tetragonal Co₅ZnAl₄ [P4/mmm, tetragonal] | r2SCAN | atomic volume: 11.4 Å³/atom
tetragonal Tl₃Re₂NBr₁₀ [I4/mmm, tetragonal] | r2SCAN+rVV10 | E above hull: 10 meV per atom | cohesive energy of the solid: 3.31 eV/atom | volumetric mass density: 6.26 g/cm^3 | formation energy E_f calculated with spin–orbit coupling (SOC): -0.599 eV/atom
Ba2Cu2PuSe5 [C2/m] | r2SCAN+rVV10 | occupied Pu 5f band center relative to the valence band maximum: -1.56 eV | Se 4p electron count per atom (filled states): 4.9 | occupied Se 4p band center relative to the valence band maximum: -2.71 eV
Ti4Mo3Rh [Pmmm] | r2SCAN | titanium 3d density of states at the Fermi energy per eV per titanium atom: 0.98 | molybdenum 4d density of states at the Fermi energy per eV per molybdenum atom: 1.19 | rhodium 4d density of states at the Fermi energy per eV per rhodium atom: 0.25
RbSrMoF6 [Imma] | r2SCAN+U | on-site magnetic moment m_Mo: 1.71 μ_B
Ba2PdAl2 [R-3m] | r2SCAN | Ba 5p electron count per atom (filled states): 6.0 | barium 5p band centre (filled states only, Fermi level at zero): -14.26 eV | Pd 4d electron count per atom (filled states): 9.4 | palladium 4d band centre (filled states only, Fermi level at zero): -3.51 eV | Al 3p electron count per atom (filled states): 2.5 | aluminum 3p band centre (filled states only, Fermi level at zero): -2.44 eV
monoclinic Sr₂Pd₃In₂ [C2/m, monoclinic] | r2SCAN | unscreened intraband plasma energy: 4.32 eV | minimum Drude plasma frequency over polarization directions: 3.28 eV | position of the lowest plasmon resonance: 10.15 eV | localised surface plasmon Q factor (−ε1/ε2) for 633 nm light: 0.64 | solar absorptance at zero transmittance: 36 % | visible transmittance T_vis at a film thickness of 10 nm: 40 %
Mg6Rh5Pt [Immm] | r2SCAN | worst-axis resistivity scaling figure of merit ρ0 × λ: 11.2 ×10⁻¹⁶ Ω m²
rhombohedral Tl₃Tm₃NpS₈ [R3̄m, rhombohedral] | r2SCAN+rVV10 | non-4f contribution to the total magnetic moment: 0.00 μB per formula unit
C8H24FeN2Se10Sn4 [I-4] | r2SCAN+rVV10 | magnetization M: 0.08 μB/atom
C12H14N2O [P-1] | r2SCAN+rVV10 | enthalpy of formation: -0.12 eV/atom
Cs3InGa8 [I-4m2] | HSE06 | calculated smallest direct band-gap energy Eg,dir: 0.76 eV | calculated energy gap including spin-orbit interaction: 0.54 eV
BaSrCa2Pt [P4/mmm] | r2SCAN | interband ε2 at 0.5 eV: 28 | interband ε2 at 0.75 eV: 33 | interband ε2 at 1 eV: 33 | interband ε2 at 1.25 eV: 20 | interband ε2 at 1.5 eV: 15 | interband ε2 at 2 eV: 6.8
MgCd4S5 [R3m] | HSE06 | calculated smallest direct band-gap energy Eg,dir: 2.39 eV | calculated energy gap including spin-orbit interaction: 2.38 eV
tetragonal La₂CuIn₈ [P4/mmm, tetragonal] | r2SCAN (remark: metallic, and in good metals electrons carry most of the heat) | ratio of bulk modulus to shear modulus: 2.18 | longitudinal sound velocity vL: 3.52 km/s | transverse elastic wave velocity vt: 1.88 km/s | mean sound velocity vm: 2.10 km/s | ΘD: 212 K | minimum lattice thermal conductivity: 0.47 W m⁻¹ K⁻¹
monoclinic Sc₂PdGe₂ [C2/m, monoclinic] | r2SCAN | scandium 3d density of states at the Fermi energy per eV per scandium atom: 0.82 | palladium 4d density of states at the Fermi energy per eV per palladium atom: 0.21 | germanium 4s density of states at the Fermi energy per eV per germanium atom: 0.012 | germanium 4p density of states at the Fermi energy per eV per germanium atom: 0.20